MoAl5 in P6322, neutral Al-on-Mo antisite defect, 48-atom cell
functional: DFT-LDA
density of states within about 0.4 eV of the Fermi level: 0.283 states/eV per atom

MoSi3C4 in P3m1, neutral C vacancy (site 3 of 4), 32-atom cell
functional: GGA-PBE
density of states within about 0.4 eV of the Fermi level: 0.278 states/eV per atom

SrNdCrO4 in I4mm
functional: GGA-PBEsol
density of states within about 0.4 eV of the Fermi level: 0.897 states/eV per atom
spin polarisation near the Fermi level: 98.20 %
largest spin moment on one atom: 3.007 μB

gamma-molybdenum monocarbide, neutral vacancy on the Mo sublattice, 36-atom cell
functional: GGA-PBE
density of states within about 0.4 eV of the Fermi level: 0.314 states/eV per atom

Pd2In2Bi in P3m1
functional: GGA-PBE
density of states within about 0.4 eV of the Fermi level: 0.427 states/eV per atom

Si3CGe2 in I-4m2, Sb substituting for Ge, 25% Sb
functional: r2SCAN+D3(BJ)
density of states within about 0.4 eV of the Fermi level: 0.185 states/eV per atom

W2Ti2C3Si in P-3m1, Nb substitutional on W (6-fold site), 8.33% Nb
functional: GGA-PBE
density of states within about 0.4 eV of the Fermi level: 0.394 states/eV per atom

Pd4S in P-421c, neutral Pd-on-S antisite, 40-atom cell
functional: r2SCAN+rVV10
density of states within about 0.4 eV of the Fermi level: 0.640 states/eV per atom

ε-Ag3Sn in Pmmn
functional: GGA-PBEsol
density of states within about 0.4 eV of the Fermi level: 0.268 states/eV per atom

ScRuFe2O6 in R3
functional: GGA-PBE
remark: doubtful: the average over energy may be far from the value at the Fermi level itself, and can even change the other way
density of states within about 0.4 eV of the Fermi level: 0.538 states/eV per atom
spin polarisation near the Fermi level: -38.26 %

CuInSn2O6 in R3
functional: PBE+U
density of states within about 0.4 eV of the Fermi level: 0.081 states/eV per atom

TiNbSi2 in Immm, Hf substitutional on Nb, 1 in 8
functional: GGA-PBE
density of states within about 0.4 eV of the Fermi level: 0.542 states/eV per atom